First-principles data

[r2SCAN] 4H-SiC, B replacing C neighboring a vacancy on the C sublattice, 4H polytype, charge +1, on the C site with 4 Si at 1.89 Å: Bader partial charge q on one silicon atom lying 1.2 Å from the defect center = 2.10 e, Bader atomic charge of a single silicon atom located 2.5 Å from the centre of the defect, ranked 3rd highest by value of 3 types at that distance = 2.21 e, Bader charge of one Si atom 2.5 Å from the defect center (2nd highest of 3 distinct values at that distance) = 2.34 e, Bader charge of Si (mean over 2 atoms 2.5 Å from the defect's centre, the highest in value of 3 sorts there) = 2.59 e, average Bader charge of 2 C atoms 2.7 Å from the defect center = -2.70 e, partial charge q from Bader analysis of one Si atom 3.3 Å away from the defect center, the lower in signed value of 2 types there = 2.10 e
[LDA] Ca/O co-substituted wurtzite Al0.67Sc0.33N (4.17% of cation sites Ca, 4.17% of anion sites O), stress-free, one quasi-random Al30Sc16Ca2N46O2 cell, single domain (remark: the same calculation in r2SCAN+rVV10 missed its lab check): d33 = 46.4 pm/V, d31 = -15.9 pm/V, d15 = -2.4 pm/V, effective piezoelectric coefficient d33,f of a clamped film along c = 19.85 pm/V
[r2SCAN] Al3Sc [Pm-3m], slip by 1/2[1-10] on (111), between atomic planes 2.34 Å apart, under 2% tensile biaxial strain in the plane (remark: not checked against measurements): unstable SFE with both in-plane and out-of-plane relaxation = 718 mJ/m², fractional slip displacement at the energy maximum, with lateral as well as normal relaxation = 0.76
[ωB97M-V/SMD//B3LYP-D4] the aqueous cleavage of the W-O bond of WO2(OH)-OWO2OH (a cluster model of WO3) by H2SO4, 3 further explicit waters, etchant at 1 mol/L, its parts already together, a path on which the metal first binds the new group (remark: this method missed its lab check; includes the metal's uptake of water; the metal may hold too few waters; forms with a further bridge, which can be much lower, were left out): E_elec(PC) rel. to isolated reactants = -60.6 kJ/mol
[HSE06] GaN (wurtzite), Ca content 33.3% and Ta content 16.7% of cation sites, stress-free, one quasi-random Ga24Ca16Ta8N48 cell (remark: the same calculation in r2SCAN+rVV10 missed its lab check): in-plane optical dielectric constant (perpendicular to c) = 5.30, high-frequency dielectric constant parallel to the c axis = 5.29
[ωB97M-V without VV10//ωB97X-D3(BJ)] gaseous InCl3(thf), name: trichloro(tetrahydrofuran)indium: dipole moment = 6.31 D
[r2SCAN + T-matrix and Boltzmann transport] zinc blende InP [F-43m], Er replacing In, neutral, 1e20 defects/cm³ (remark: this method missed its lab check): phonon thermal conductivity at room temperature with mean free paths limited to 20 nm by boundary scattering = 4.01 W/(m·K), phonon thermal conductivity at room temperature with mean free paths limited to 100 nm by boundary scattering = 8.83 W/(m·K), phonon thermal conductivity at room temperature with mean free paths limited to 1000 nm by boundary scattering = 16.3 W/(m·K)
[r2SCAN] Pd [Fm-3m], O trapped at a vacancy, O next to 3 Pd, including the vacancy's formation, O taken from O2 gas (remark: not checked against measurements; run without spin, though r2SCAN would give the crystal moments): E_sol (no ZPE) = 0.96 eV, dissolution energy including zero-point vibrational energy = 0.99 eV
[PBEsol] AlN (wurtzite), Mg content 12.5% and Ti content 12.5% of cation sites, stress-free, one quasi-random Al36Mg6Ti6N48 cell (remark: the same calculation in r2SCAN+rVV10 missed its lab check): in-plane optical dielectric constant (perpendicular to c) = 5.20, high-frequency dielectric constant parallel to the c axis = 5.62
[ωB97M-V//ωB97X-D3(BJ)] the gas-phase dissociation BMe3(NCMe)⁻ → BMe2(NCMe) + CH3⁻, NCMe: acetonitrile (remark: not checked against measurements): ΔE_diss(0 K) = 2.85 eV
[HSE06 on r2SCAN geometries] underdense amorphous InGaZnO4 of density 5.24 g/cm³, In atom (neighbours O at 2.10, 2.10, 2.16 and 2.60 Å; nearest metal Zn at 2.91 Å; 2.24 Å from the defect) with the most spin in its sphere at an O vacancy (charge +1; the missing O was bonded to 1 In and 2 Zn; nearest metals Zn at 1.7 Å, In at 2.2 Å, Zn at 2.3 Å, Zn at 3.7 Å and In at 4.0 Å) (remark: not checked against measurements; a learned potential made the glass; this method's Ga and In couplings were 30 to 70% too small in two measured radicals; the isotropic part lacks core polarization; this form is never the stable one in HSE06): isotropic hyperfine parameter a for In-115 = 3178 MHz, smallest-magnitude eigenvalue of the In-115 hyperfine matrix = 3084 MHz, second-strongest principal hyperfine coupling to the indium-115 nucleus = 3088 MHz, ¹¹⁵In hyperfine interaction along the principal axis of strongest coupling = 3363 MHz
[binary-encounter-Bethe (BEB) theory on Hartree-Fock orbitals with an ωB97M-V threshold] gaseous Ir(OH)3, name: trihydroxoiridium (remark: not checked against measurements; Hartree-Fock's electronic state may differ from DFT's): electron-impact ionization rate constant (Maxwellian EEDF, Te = 2 eV) = 2.6e-16 m³/s, electron-impact ionization rate constant (Maxwellian EEDF, Te = 3 eV) = 1.9e-15 m³/s, electron-impact ionization rate constant (Maxwellian EEDF, Te = 5 eV) = 1.2e-14 m³/s, electron-impact ionization rate constant (Maxwellian EEDF, Te = 10 eV) = 6.5e-14 m³/s
[rev-vdW-DF2] bare Cu(111), ordered monolayer of the phosphonic acid C6H7O3P (R-PO(OH)2 → RPO3H* + ½ H2, R = phenyl), 3.64 molecules per nm², 1 per cell (remark: this kind of calculation missed its lab check; such changes were mostly too negative): ΔΦ = -1.31 eV
[r2SCAN] Pt in hcp Ru at the symmetric tilt grain boundary with boundary plane (10-12) and rotation axis [1-210], substituting for Ru 2.9 Å from the boundary plane, one solute atom per 0.69 nm² (remark: this method missed its lab check): solute segregation energy, referenced to a substitutional site in bulk Ru (negative values favour segregation) = 0.00 eV
[RPBE ΔSCF on r2SCAN+rVV10 geometries] clean (111) surface of iridium, surface Ir atom (bonded to H and 9 Ir; 0.1 Å above the adsorbate-free surface's top heavy atom) beside reacted Ru(EtCp)2 (split into C14H17Ru (on Ir) and H (on Ir)), coverage 0.98 per nm² (remark: its lab check passed, but had no case like this; other products may be lower): Ir 4f7/2 BE (vs. EF, one-point calibration to experiment) = 60.62 eV, iridium 4f7/2 core-electron binding energy shift (ΔCEBE) from the same level in the substrate = -0.19 eV
[HSE06] interstitial oxygen in amorphous indium zinc oxide (In:Zn = 5:1), at a site where it rests at charge 0 as a peroxide ion, with O bonded to In at 2.19 Å, In at 2.20 Å, In at 2.64 Å, and O bonded to In at 2.13 Å, In at 2.29 Å (remark: a learned potential made the glass; not checked against measurements, and a related check on crystals missed; a single hole may be bound too weakly; one site in one model; includes a lasting rearrangement of the glass): effective two-electron correlation energy (U_eff) = -0.62 eV